Crystal  Space group  Case  Functional  Remark  Result
Ni8GaSi2  C2/m, #12  -  r²SCAN  -  C11 254 GPa; C12 155 GPa; C13 127 GPa; C22 286 GPa; C23 170 GPa; C33 330 GPa
Sr3ZnSb2O9  P-3m1  -  r²SCAN  -  mean atomic volume 12.8 Å³ per atom
Ge13Si16P3  P1, #1  -  r²SCAN  -  ρλ along the worst axis 86.8 ×10⁻¹⁶ Ω m²
Ni2Rh3Pt3  Pmmm, #47  -  r²SCAN  -  mean Bader effective charge Q_B of Ni 0.43 e; mean Bader effective charge Q_B of Rh 0.05 e; mean Bader effective charge Q_B of Pt -0.34 e
RbSr4(BO3)3  Ama2, #40  -  r²SCAN  -  K/μ 1.87; compressional wave velocity 5.73 km/s; transverse elastic wave velocity v_t 3.20 km/s; average sound velocity 3.56 km/s; Debye temperature θ_D 445 K; minimum lattice thermal conductivity 1.2 W/m-K
Ca2SnO4 (calcium orthostannate)  Pccn, #56  recoil-free γ-ray resonance absorption by tin-119  r²SCAN  -  isomer shift (IS) at the Sn site relative to CaSnO3 or SnO2 0.10 mm/s; nuclear quadrupole splitting of Sn 0.74 mm/s; Sn-site V_zz -8.53 ×10²¹ V/m²; Sn quadrupolar asymmetry parameter η_Q 0.49
Hf4Se  I-42d, #122  -  r²SCAN  -  imaginary part of the interband dielectric function at 0.5 eV 43; imaginary part of the interband dielectric function at 0.75 eV 37; imaginary part of the interband dielectric function at 1 eV 41; imaginary part of the interband dielectric function at 1.25 eV 35; imaginary part of the interband dielectric function at 1.5 eV 29; imaginary part of the interband dielectric function at 2 eV 25
Tl3PbU3Se8  R-3m, #166  -  r2SCAN+rVV10  -  mean atomic volume 31.2 Å³ per atom
CaNi2Si  P6_3/mmc, #194  -  r²SCAN  metallic, and in good metals electrons carry most of the heat  Wiedemann–Franz electronic thermal conductivity at room temperature 62 W/m-K; K/μ 2.05; compressional wave velocity 5.64 km/s; transverse elastic wave velocity v_t 3.06 km/s; average sound velocity 3.42 km/s; Debye temperature θ_D 398 K; minimum lattice thermal conductivity 1.0 W/m-K
Ta5Al2Sn  Fmmm, #69  -  r²SCAN  -  mean Bader basin volume V_Bader of Ta 18.4 Å3; mean Bader basin volume V_Bader of Al 13.5 Å3; mean Bader basin volume V_Bader of Sn 21.7 Å3
Ag2Au4Zn  Cmmm, #65  -  r²SCAN  -  mean Bader basin volume V_Bader of Ag 17.7 Å3; mean Bader basin volume V_Bader of Au 18.5 Å3; mean Bader basin volume V_Bader of Zn 11.0 Å3
K2TeBr4  I4/mmm  -  r2SCAN+rVV10  -  mean Bader basin volume V_Bader of K 21.7 Å3; mean Bader basin volume V_Bader of Te 37.7 Å3; mean Bader basin volume V_Bader of Br 39.5 Å3
Y4ZnSeS2  P2/m, #10  -  r²SCAN  -  calculated bandgap energy 0.00 eV
AgBi(SO4)2  R-3, #148  -  HSE  -  calculated minimum direct band gap 5.59 eV; calculated E_gap with SO coupling 4.21 eV; calculated direct gap E_g,dir with spin-orbit coupling included 4.42 eV
ZnSc6S5  C2/m, #12  -  r²SCAN  -  Zn-site V_zz 0.42 ×10²¹ V/m²; Zn quadrupolar asymmetry parameter η_Q 0.34; Zn quadrupolar coupling magnitude 1.25 MHz; maximum zinc nuclear quadrupole resonance (NQR) frequency 0.368 MHz
MnFe(BO3)2  P-1, #2  -  r2SCAN+U  -  manganese site moment -3.37 μB; iron site moment 4.01 μB
KCa2MnCl8  P2/m, #10  -  r2SCAN+U+rVV10 shifted to the HSE06 gap  -  principal index of refraction at λ = 589 nm with vibration direction 30° from c 1.70; refractive index at 589 nm for light polarized along b 1.95; RI at 589 nm (vibration direction 32° from a) 2.00
Ba2NiIr3O12  C2/m  -  r2SCAN+U  -  ħω_p 1.29 eV; root-mean-square Fermi velocity 1.37 ×10⁵ m/s; product of electrical resistivity ρ and carrier mean free path λ 46.4 ×10⁻¹⁶ Ω m²; minimum unscreened plasma frequency 1.10 eV; largest principal plasma frequency 1.42 eV; product of resistivity and electron mean free path along the most favourable axis 39.9 ×10⁻¹⁶ Ω m²
MoSe2Cl12  Fdd2, #43  -  r2SCAN+U+rVV10  -  Curie temperature 0.55 K; mean-field transition temperature T_MF 1.7 K; Curie–Weiss temperature 1.7 K; spin wave (SW) bandwidth W_SW 1.2 meV
RbBi2Cl7  Cmmm, #65  -  HSE  -  calculated minimum direct band gap 2.95 eV; calculated E_gap with SO coupling 2.04 eV; calculated direct gap E_g,dir with spin-orbit coupling included 2.12 eV
Ba2MnSe3  Pnma  -  r2SCAN+rVV10  -  C11 61.8 GPa; C12 32.3 GPa; C13 27.1 GPa; C22 76.0 GPa; C23 25.0 GPa; C33 73.3 GPa
TaCoRuGa  F-43m  -  r²SCAN  -  logarithmic volume derivative of the magnetic moment 1.41; bulk modulus B 229 GPa
Sr3Ag7Al2  R-3m  -  r²SCAN  -  Ag 4d orbital occupancy per atom 9.8; band center ε_4d − E_F of occupied Ag states -5.16 eV; Al 3p orbital occupancy per atom 2.6; band center ε_3p − E_F of occupied Al states -3.00 eV
Pb3SnCl8  C2, #5  -  r2SCAN+rVV10  -  E_hull 51 meV atom⁻¹; cohesive energy per atom 3.29 eV per atom; ρ_calc 5.06 g cm⁻³; formation enthalpy with spin-orbit coupling -1.270 eV per atom